Simulation summary

Calculations on beryllium- and silicon-codoped wurtzite GaN, with 16.7% and 16.7% of cation sites occupied, respectively (relaxed lattice parameters and positions (zero stress), one Ga₃₂Be₈Si₈N₄₈ SQS, no configurational averaging) with r²SCAN+rVV10 yield an internal parameter u averaged over the cell of 0.3765.